amorphous InGaZnO4, In atom (with a share of the trapped electrons; neighbours O at 2.06, 2.20 and 2.30 Å; nearest metal Zn at 2.64 Å; 3.51 Å from the defect) at interstitial H (charge -1; as a hydroxyl; nearest metals Ga at 2.6 Å, Ga at 2.7 Å, In at 2.9 Å, Ga at 3.0 Å and Ga at 3.4 Å)
functional: DFT-r2SCAN
remark: not checked against measurements; a learned potential made the glass; metals trap two of the electrons, and in HSE06 such forms are almost never as stable as charge +1; includes a lasting rearrangement of the glass; without the cell's charged background, about 0.2 eV higher per unit of positive charge; with the core hole its sign may differ
In 1s BE shift (initial state only) vs. mean In BE of the defect-free film: 0.30 eV
initial-state ΔBE(In 1s) vs. the same atom without the defect: 0.14 eV

α-cristobalite SiO2(101) with 4.9 single silanols per nm², band of the antisymmetric N-C stretch of CH3 bonded to N (mixed with the rock of CH3 bonded to N; 3 modes per cell) at the reacting site before the step O-Mo(NMe2)3* → O-MoH(NMe2)2* + MeN=CH2 (earlier: Mo(NMe2)4 binds at O-H and loses NMe2 as HNMe2), 1.6 nm² cell
functional: DFT-PBEsol
average length of the stretching bonds: 1.456 Å

a-InGaZnO (In:Ga:Zn = 1:3:2), O atom (bonded to 2 In and 2 Zn at 1.94 to 2.23 Å), defect-free, quenched sample 8
functional: HSE06 on r2SCAN geometries
remark: such values missed their lab check; a learned potential made the glass
¹⁷O quadrupole coupling C_Q (eQV_zz/h): -1.74 MHz

bare CoSi2(111), ending in a Si-Co-Si trilayer, ordered monolayer of the thiol C6H6S (R-SH → RS* + ½ H2, R = phenyl)
functional: BEEF-vdW on rev-vdW-DF2 geometries
remark: this kind of calculation missed its lab check
packing density with the lower energy per molecule (3.28 vs. 4.1): 3.28 molecules/nm²

clean W(110) surface, Si atom (bonded to 4 W of the surface) of reacted SiH2 (split into Si (on W) and 2 × H (on W)), coverage 0.88 per nm²
functional: r2SCAN ΔSCF on r2SCAN+rVV10 geometries
remark: its lab check passed, but had no case like this; other products may be lower
E_B(Si 2p3/2) (E_F = 0, calibrated to one experimental line): 98.11 eV

aqueous conversion of [MoO(NH2OH)(OH)3(H2O)] (octahedral, doublet, ligand bound by 1 O on N, protonated at amine N) to [MoO(NH2OH)(OH)3] (square pyramidal, doublet, ligand bound by 1 O on N, protonated at amine N), balanced by liquid water; ligand, in any protonation state: hydroxylamine
functional: ωB97M-V/SMD//B3LYP-D4 with 12 explicit outer waters and a learned potential's vibrations
remark: not checked against measurements; unsure by about 10 kJ/mol
standard Gibbs free energy change at 25 °C: 5.0 kJ mol⁻¹

Ge(111):H (one H per top Ge atom) after 7.2 nm⁻² of the H is displaced by F, removal of one surface atom as GeF2(g), 1.25 nm² cell
functional: r2SCAN+rVV10
remark: not checked against measurements; an upper bound
energy of removal at the most favourable site found, using surface ligands where any are needed: 3.03 eV

non-crystalline In-Ga oxide of metal composition In:Ga = 1:2, Ga atom (bonded to 5 O; 3.16 Å from the defect) at interstitial H (charge -1; as a hydroxyl; nearest metals Ga at 2.4 Å, In at 2.7 Å, Ga at 2.8 Å, Ga at 3.1 Å and Ga at 3.2 Å)
functional: HSE06 on r2SCAN geometries
remark: such values missed their lab check; a learned potential made the glass; metals trap two of the electrons, and in HSE06 such forms are almost never as stable as charge +1; includes a lasting rearrangement of the glass
⁷¹Ga NMR quadrupolar coupling parameter C_Q: -33.0 MHz